Simulation summary

We ran ωB97M-V/SMD//B3LYP-D4 on cleavage of the Ge-Ge linkage in the Ge cluster model Ge(OH)3-GeH3 by aqueous F⁻ together with NH4⁺ (3 extra explicit H2O, [preassociated etchant] = 1 M, associative mechanism) (remark: this method missed its lab check) and found that its electronic energy of the reactant complex relative to the isolated reactants is -50.7 kJ mol⁻¹, its electronic energy of TS1 (Ge–F bond formation) relative to the isolated reactants is -39.9 kJ mol⁻¹, its electronic energy ΔE of the first intermediate (an adduct) with the separated reactants as zero is -45.9 kJ mol⁻¹, its electronic energy of the second transition state (Ge–Ge bond breaking) with respect to the isolated reactants is 63.9 kJ mol⁻¹, its INT2 electronic energy relative to infinitely separated reactants (bond broken, new substituent on the central atom) is 57.0 kJ mol⁻¹ and its electronic energy of the third saddle point (H transfer) relative to the separated-reactant limit is 76.9 kJ mol⁻¹. When H3PO4 attack on a Ti(OH)3-OTi(OH)3 cluster representing TiO2 with Ti–O bond rupture in aqueous medium (pathway with the entering group first bound to the metal, at 1 M etchant with 2 more explicit waters) is calculated with ωB97M-V/SMD//B3LYP-D4 (remark: this method missed its lab check; includes the metal's uptake of water; the metal may hold too few waters; forms with a further bridge, which can be much lower, were left out), the electronic energy of the reactant complex relative to the isolated reactants is -91.8 kJ mol⁻¹, the electronic energy of TS1 (Ti–O bond formation) relative to the isolated reactants is -91.7 kJ mol⁻¹, the reaction intermediate electronic energy (bond not yet cleaved, incoming non-water group coordinated to the metal, zero at infinitely separated reactants) is -123.7 kJ mol⁻¹, the electronic energy of TS2 (Ti-O bond cleavage) relative to the separated reactants is -61.1 kJ mol⁻¹ and the E_elec(PC) rel. to isolated reactants is -89.1 kJ mol⁻¹. We ran ωB97M-V/SMD//B3LYP-D4 on Si(SiH3)2(OH)-H + HF + H3O⁺ (aq), Si-H bond cleavage (Si cluster) (3 extra explicit H2O, [preassociated etchant] = 1 M, associative mechanism) (remark: this method missed its lab check) and found that its electronic energy of the reactant complex relative to the isolated reactants is -35.3 kJ mol⁻¹, its electronic energy of the first transition structure (Si–F formation accompanied by 2 H transfers) measured from the reactants at infinite separation is -15.3 kJ mol⁻¹, its electronic energy of INT (adduct) relative to infinitely separated reactants is -45.2 kJ mol⁻¹, its electronic energy of the second transition state relative to the separated reactants (Si-H breaks and 2 H transfers) is 21.3 kJ/mol and its E_elec(PC) rel. to isolated reactants is -111.2 kJ mol⁻¹. We ran ωB97M-V/SMD//B3LYP-D4 on the aqueous oxidation of the Si-Ge bond of SiH(GeH3)2-GeH3 (a cluster model of SiGe) by H2O2 with F⁻ (3 further explicit waters, etchant at 1 mol/L, its parts already together, multistep oxidation) (remark: this method missed its lab check) and found that its electronic energy of the reactant complex relative to the isolated reactants is -25.6 kJ mol⁻¹, its electronic energy of the first transition structure (Si–O formation accompanied by 2 H transfers) measured from the reactants at infinite separation is 39.8 kJ mol⁻¹, its electronic energy of INT (adduct) relative to infinitely separated reactants is 25.0 kJ mol⁻¹, its second-TS electronic energy referenced to the separated reactants, Ge-O forms, Si-Ge breaks, O-O breaks and H transfer is 67.8 kJ mol⁻¹ and its E_elec(PC) rel. to isolated reactants is -435.4 kJ mol⁻¹. When silicon cluster Si(SiH3)2(OH)-H: Si-H cleavage by aqueous HF2⁻ with NH4⁺ (3 extra explicit H2O, [preassociated etchant] = 1 M, associative mechanism) is calculated with ωB97M-V/SMD//B3LYP-D4 (remark: this method missed its lab check), the electronic energy of the reactant complex relative to the isolated reactants is -36.9 kJ mol⁻¹, the electronic energy of the first transition structure (Si–F formation accompanied by 2 H transfers) measured from the reactants at infinite separation is 2.5 kJ mol⁻¹, the electronic energy of INT (adduct) relative to infinitely separated reactants is -20.2 kJ mol⁻¹, the electronic energy at the second saddle point (breaking Si···H bond, transfer of H) with the separated reactants taken as zero is 13.3 kJ mol⁻¹ and the E_elec(PC) rel. to isolated reactants is -98.2 kJ mol⁻¹. When H3PO4-assisted hydrolysis of the Si–N bond in the SiCN cluster model Si(OH)3-N(CH3)SiH3 in aqueous solution (3 extra explicit H2O, [etchant] = 1 M, associative pathway) is calculated with ωB97M-V/SMD//B3LYP-D4 (remark: this method missed its lab check), the electronic energy of the reactant complex relative to the isolated reactants is -55.0 kJ mol⁻¹, the electronic energy of TS1 (Si–O bond formation) relative to the isolated reactants is -44.8 kJ mol⁻¹, the electronic energy ΔE of the first intermediate (an adduct) with the separated reactants as zero is -65.2 kJ mol⁻¹, the ΔE_elec of the H-transfer transition state TS2 vs. separated reactants is -63.0 kJ mol⁻¹, the INT2 (adduct) electronic energy relative to infinitely separated reactants is -64.1 kJ mol⁻¹ and the relative electronic energy of TS3 (Si-N scission, separated reactants set to zero) is -57.8 kJ mol⁻¹. We ran ωB97M-V/SMD//B3LYP-D4 on the aqueous cleavage of the In-P bond of In(OH)2(H2O)-PH2 (a cluster model of InP) by OH⁻ (6 further explicit waters, etchant at 1 mol/L, hydrolysis) (remark: this method missed its lab check; includes the metal's uptake of water; the metal may hold too few waters) and found that its electronic energy of the reactant complex relative to the isolated reactants is -126.9 kJ mol⁻¹, its electronic energy of the first transition state relative to the separated reactants (In-P breaks) is -14.0 kJ/mol, its electronic energy of the intermediate relative to the separated reactants (with the bond broken and no new group other than water on the metal) is -31.0 kJ/mol, its ΔE_elec of the H-transfer transition state TS2 vs. separated reactants is -14.6 kJ mol⁻¹ and its E_elec(PC) rel. to isolated reactants is -75.7 kJ mol⁻¹. When Al–O bond cleavage in Al(OH)F(H2O)-OAl(OH)2(H2O) (a cluster model of Al2O3) by HF2⁻ in aqueous solution (pathway with the entering group first bound to the metal, at 1 M etchant with 3 more explicit waters) is calculated with ωB97M-V/SMD//B3LYP-D4 (remark: this method missed its lab check; includes the metal's uptake of water; the metal may hold too few waters; forms with a further bridge, which can be much lower, were left out), the electronic energy of the reactant complex relative to the isolated reactants is -109.3 kJ mol⁻¹ and the electronic energy of TS1 (Al–F bond formation) relative to the isolated reactants is -101.0 kJ mol⁻¹.